GeInPd5 [P4/mmm, #123], Au_Pd (12-fold site), site fraction 1/20 | HSE06 | N(E) within ~0.4 eV of E_F: 0.203 states/eV per atom
PdAsO4 [I41md], Pb substituting for As, 1 in 6 | r2SCAN+SOC | N(E) within ~0.4 eV of E_F: 0.287 states/eV per atom
Fe3MnSi4 [R3, #146] | r2SCAN | N(E) within ~0.4 eV of E_F: 0.547 states/eV per atom | near-E_F spin polarization: -55.79 % | max. atomic spin moment m_s: 2.291 μ_B
Al3Ca3Ge2Zn [P-62m, #189], neutral Al_Ge, 27-atom supercell | HSE12s+SOC | N(E) within ~0.4 eV of E_F: 0.251 states/eV per atom
MoN3Ta2 [P-6m2, #187], neutral Mo_Ta, 24-atom supercell | HSE06 | N(E) within ~0.4 eV of E_F: 0.304 states/eV per atom
Ba3GaO5 [I4/mcm, #140], F_O (14-fold site), site fraction 1/20 | PBEsol | N(E) within ~0.4 eV of E_F: 0.938 states/eV per atom
SbZr2 [I4/mmm, #139] | LDA | N(E) within ~0.4 eV of E_F: 0.698 states/eV per atom
C3CrTa2 [P-3m1, #164], Cu_Cr, site fraction 1/8 | r2SCAN+rVV10 | N(E) within ~0.4 eV of E_F: 0.284 states/eV per atom | near-E_F spin polarization: 7.71 % | net spin magnetic moment per cell: 15.44 μ_B | max. atomic spin moment m_s: 2.304 μ_B
AsBiSc4Se2 [P2/m, #10], P_Se (site 2 of 2), site fraction 1/8 | LDA | N(E) within ~0.4 eV of E_F: 0.446 states/eV per atom
Ge2NiSr [P2/m, #10], neutral Ni_i, 32-atom supercell | vdW-DF3-opt2 | N(E) within ~0.4 eV of E_F: 0.458 states/eV per atom
Sc8Ru2Al [Cm], W substituting for Sc (5-fold site), 1 in 24 | rev-vdW-DF2 | N(E) within ~0.4 eV of E_F: 0.866 states/eV per atom
Au2Pt7Sr3 [C2/m, #12], In_Au, site fraction 1/6 | vdW-DF-cx | N(E) within ~0.4 eV of E_F: 0.516 states/eV per atom
HfNb3WC5 [R3m], V substituting for Hf, 1 in 4 | rev-vdW-DF2 (remark: doubtful: the cells may differ in a second way, such as a distortion that only some of them made, so their differences needn't come from the stated change) | N(E) within ~0.4 eV of E_F: 0.366 states/eV per atom
IrRh [Pmmn, #59], neutral V_Rh, 32-atom supercell | PBEsol | N(E) within ~0.4 eV of E_F: 1.081 states/eV per atom
C6Nb5Ta [R32, #155], S_C (site 3 of 3), site fraction 1/12 | r2SCAN | N(E) within ~0.4 eV of E_F: 0.453 states/eV per atom
PtTe [R-3m, #166], Al_Pt, site fraction 1/14 | rVV10 | N(E) within ~0.4 eV of E_F: 0.530 states/eV per atom
FeCoPd2 [I4/mmm] | r2SCAN | N(E) within ~0.4 eV of E_F: 0.536 states/eV per atom | near-E_F spin polarization: -52.66 % | max. atomic spin moment m_s: 3.364 μ_B
S7SeTaW3 [Pm, #6], neutral V_S (site 6 of 7), 24-atom supercell | r2SCAN | N(E) within ~0.4 eV of E_F: 0.282 states/eV per atom
In4Ga3AlSe8 [P-42m], neutral Se vacancy (next to 1 Al and 1 Ga), 32-atom cell | OFR2 | N(E) within ~0.4 eV of E_F: 0.158 states/eV per atom
La3Ir7Pt2 [C2/m] | r2SCAN+SOC | N(E) within ~0.4 eV of E_F: 0.772 states/eV per atom
CCrHfN [P4/mmm, #123], Pb_Hf, site fraction 1/8 | r2SCAN | N(E) within ~0.4 eV of E_F: 0.171 states/eV per atom | net spin magnetic moment per cell: 0.000 μ_B | max. atomic spin moment m_s: 2.552 μ_B
Pb3Th5 [P6_3/mcm, #193], Ge_Pb, site fraction 1/12 | r2SCAN | N(E) within ~0.4 eV of E_F: 0.782 states/eV per atom
AgAu2Ca4Pd [R-3m, #166], neutral V_Au, 32-atom supercell | HSE06 | N(E) within ~0.4 eV of E_F: 0.470 states/eV per atom
Pd12VY3 [P4/mmm, #123] | PBEsol | N(E) within ~0.4 eV of E_F: 0.557 states/eV per atom
ordered HfS1.25Te0.75 [Pm, #6] | r2SCAN+D3(BJ) | N(E) within ~0.4 eV of E_F: 0.113 states/eV per atom
C2GaHf4Se [P-6m2, #187] | SG4 | N(E) within ~0.4 eV of E_F: 0.250 states/eV per atom
CIn2NV4 [P-3m1, #164], P_N, site fraction 1/4 | LDA | N(E) within ~0.4 eV of E_F: 0.791 states/eV per atom
LaRhGe2 [Cmcm], neutral La vacancy, 32-atom cell | HISS | N(E) within ~0.4 eV of E_F: 0.397 states/eV per atom
TiNbWAl9 [Cm], Hf substituting for Nb, 1 in 5 | HSE06 | N(E) within ~0.4 eV of E_F: 0.164 states/eV per atom
Mg2MnNi3 [P6_3/mmc, #194] | r2SCAN | N(E) within ~0.4 eV of E_F: 0.566 states/eV per atom | near-E_F spin polarization: -6.65 % | shear modulus (VRH average): 61.46 GPa | aggregate Young's modulus Y (VRH): 157.0 GPa | C11: 212.1 GPa | C12: 73.19 GPa
Ge3Ir4La2Rh [P-4m2, #115], neutral Ir_Ge (4-fold site), 30-atom supercell | HSE12s | N(E) within ~0.4 eV of E_F: 0.456 states/eV per atom
CrGeV6 [Pm-3, #200] | HSE06 | N(E) within ~0.4 eV of E_F: 0.611 states/eV per atom